DFT results

## TiAgZnGa in P4mm
DFT (LDA) results
average DOS within approximately ±0.2 eV of the Fermi level: 0.455 states/eV per atom
Fermi-surface average of vF: 4.429 10⁵ m/s